| crystal | space group | case | theory | remark | result |
|---|---|---|---|---|---|
| solution-phase reaction H2O2 + Hf(OH)3(NH2) → NH3 + Hf(OH)3(OOH) (solvent: water) | - | solutes in molecular (undissociated) form, 1 M in pure water, implicit solvation only | LC-ωPBE-D3(BJ)/SMD//B3LYP-D4 | checked against only a few measurements | Gibbs energy of reaction at 25 °C -77.1 kJ/mol |
| Ir | Fm-3m | H on an interstitial site at the 90° (edge) 1/2⟨110⟩ dislocation, Burgers vector b = 1/2⟨110⟩, ξ = ⟨112⟩, glide on (111), linear defect density of 1 per 9.4 Å | RPBE on PBEsol geometries | the same calculation in r2SCAN missed its lab check in other metals | binding energy to the dislocation (positive if they attract) 0.62 eV |
| OH-terminated amorphous HfO2 (6.7 OH nm⁻²) | - | reaction O-[C3H9Si]* + Hf(NMe2)4 → O-Hf(NMe2)3* + [C3H9Si]NMe2 (Hf(NMe2)4 = tetrakis(dimethylamido)hafnium) at a full inhibitor layer of (diethylamino)trimethylsilane (bound by SiMe3(NEt2) + H* → SiC3H9* + C4H11N; 2.5 per nm²), less one molecule per cell,, 1.19 nm² supercell | optB88-vdW//r²SCAN+rVV10 | not checked against measurements; one patch of a glass that a learned potential made; other bonds change too | reaction energy (from the separated reactants to the adsorbed products) -1.55 eV; reaction energy (from the separated reactants to the separated products) -0.52 eV |
| bare Ru(0001) | - | reaction Hf(OtBu)4 → C16H35HfO4* + H* (by C-H scission; Hf(OtBu)4 = tetrakis(tert-butoxo)hafnium) at a full inhibitor layer of butylphosphonic acid (bound by BuPO3H2 → PC4H10O3* + ½ H2; 5.7 per nm²), 1.57 nm² cell | rev-vdW-DF2//r²SCAN+rVV10 | not checked against measurements; a surface atom is drawn up, over an unknown barrier; from a constrained structure, not a true saddle; its electronic state is in doubt; the reference layer relaxed to a lower form | transition-state energy (relative to the separated reactants) 8.58 eV; activation barrier (from the adsorbed state) 9.25 eV; shift of the transition-state energy by the inhibitor (inhibited less uninhibited surface, each at its best site) 10.13 eV |
| gas-phase dissociation AlH(OEt)⁺ → AlH + OEt⁺ (rearranged) | - | - | ωB97M-V//ωB97X-D3(BJ) | not checked against measurements | dissociation energy at 0 K 2.87 eV |
| the transition state of the gas-phase abstraction Nb(CH3)3Cl2 + H → Nb(CH3)3Cl + HCl | - | doublet path | ωB97X-D3(BJ) | - | magnitude of the imaginary frequency 1584 cm-1; Nb-H distance (additional bond between the two reactants) 3.35 Å; Nb-H Mayer bond order (additional bond between the two reactants) 0.15; total Hirshfeld charge on the first reactant's atoms -0.01 e; net spin population on the first reactant's atoms 0.48 |
| La-doped monoclinic HfO2 (P21/c) with 6.25% of cation sites doped, charge-compensating O vacancies on 1.56% of O sites and uncompensated O vacancies on a further 3.12% | - | zero stress, one Hf30La2O61 special quasirandom structure (SQS) | DFT-LDA | not checked against measurements | shortest edge of the pseudocubic cell 5.050 Å; middle edge of the pseudocubic cell 5.170 Å; longest edge of the pseudocubic cell 5.204 Å |
| amorphous Si3N4 with 4.3×10¹⁴ cm⁻² NH2 and 4.3×10¹⁴ cm⁻² NH | - | reaction N-H* + Ru(cymene)(chd) → N-Ru(cymene)(chd·H)* (Ru(cymene)(chd) = (1,3-cyclohexadiene)(p-cymene)ruthenium) at a full inhibitor layer of acetylacetone (enol) (bound by Hacac + NH2* → C5H7O2* + NH3; 3.4 per nm²), less one molecule per cell,, 1.16 nm² supercell | rev-vdW-DF2//r²SCAN+rVV10 | not checked against measurements; a higher saddle may lie on the way; a spectator ligand has slipped on or left its metal; crowded by its periodic images; from a constrained structure, not a true saddle; its edge-sharing tetrahedra may be unusually reactive; one patch of a glass that a learned potential made; the slab has a lower form | activation barrier (from the adsorbed state) 4.87 eV |
| the aqueous cleavage of the Si-N bond of Si(NH2)2F-NHSiH3 (a cluster model of silicon nitride) by HCl | - | 3 further explicit waters, etchant at 1 mol/L, its parts already together, associative path | ωB97M-V/SMD//B3LYP-D4 | this method missed its lab check; the change with temperature is unreliable; probably overstates the barrier, as another protonated group would leave first; ωB97M-V's Si-N barriers are far below those from measured etch rates | Gibbs energy barrier at 80 °C (largest rise from the reactants or any minimum reached first, even off the path) 113.8 kJ/mol; log10 of the Eyring rate per bond in s⁻¹ (80 °C, 1 mol/L of preassociated etchant) -4.0 |
| diamond cubic Si | Fd-3m | Ag_Si, charge -2, spin 1/2, about C1 symmetry, nucleus: Si with 4 Si at 2.35 to 2.36 Å, 3.84 Å from the atom with the most spin | PBEsol on HSE06 geometries | the isotropic part lacks core polarization | isotropic ²⁹Si hyperfine coupling a -18.8 MHz; axial ²⁹Si hyperfine coupling b (A∥ = a + 2b) -2.35 MHz |
| gas-phase dissociative attachment (e + C2HF3 → CHF + CF2⁻) | - | parent molecule: trifluoroethylene | PBE0-D3(BJ)//ωB97X-D3(BJ) | not checked against measurements | thermochemical threshold energy at 0 K 4.67 eV |
| one Sn atom filling a single Si vacancy 3.0 Å beneath the Co/Si-terminated (100) facet of CoSi | - | - | rev-vdW-DF2 | this method missed its lab check on pure metals | segregation energy (from the like site 4.4 Å deep, negative if this site is favored) -0.11 eV |
| hydrogen-terminated Si(001)-2×1 surface | - | reaction SiHSiH3(g) + H* → SiH2(SiH3)* (insertion in a surface bond) at a surface Ge atom next to Si, 2.36 nm² surface cell | RPBE//r²SCAN+rVV10 | not checked against measurements; a structure isn't fully relaxed | reaction energy (from the separated reactants to the product) -2.48 eV |
| loss of one O atom from adsorbed POF3 to the Mo(110) surface, leaving PF3* and O* | - | - | harmonic transition-state theory on optB88-vdW//rev-vdW-DF2 | the same calculation in rev-vdW-DF2 missed its lab check on barriers | log10 of the forward rate constant in s⁻¹ (200 °C) 12.1; log10 of the forward rate constant in s⁻¹ (300 °C) 12.2; log10 of the forward rate constant in s⁻¹ (400 °C) 12.2; log10 of the backward rate constant in s⁻¹ (300 °C, per site at unit coverages) 0.6; log10 of the reaction probability per collision from the gas (300 °C) 0.0 |
| ZrAl | Cmcm | randomly distributed Al vacancies, 6.2 defects per 100 lattice sites, i.e. 12% of the Al sublattice | GGA-PBEsol | run without spin, though such a defect may be magnetic | density of states at the Fermi level 0.83 states/(eV atom) |
| baddeleyite (ZrO2) | - | Sc_Zr | r2SCAN meta-GGA | this charge state isn't settled | Bader charge of the Sc atom (defect charge +2) 2.10 e; Bader charge of the Sc atom (defect charge +1) 2.12 e; Bader charge of the Sc atom (defect charge -1) 2.12 e |